Computed values

Crystal, Symmetry, Case, Functional, Remark, Isotropic hyperfine parameter a for ²⁷Al [MHz], ²⁷Al dipolar hyperfine coupling b (A_∥ = a_iso + 2b) [MHz]
corundum (Al2O3), -, "defect pair of an Al-site vacancy and a Hf atom occupying an Al lattice site, charge 0, spin 1, about C1 symmetry, nucleus: Al with 6 O at 1.82 to 1.98 Å, 1.93 Å from the atom with the most spin, mean of 2 alike", r2SCAN on HSE06 geometries, the isotropic part lacks core polarization, -10.5, 0.52
wurtzite AlN, P63mc, "Hf on Al's site next to Si on Al's site, charge -1, spin 1/2, about Cs symmetry, nucleus: Al with 4 N at 1.88 to 1.90 Å, 5.29 Å from the atom with the most spin, mean of 2 alike", DD-PBE0 on HSE06 geometries, the isotropic part lacks core polarization, 11.8, 0.71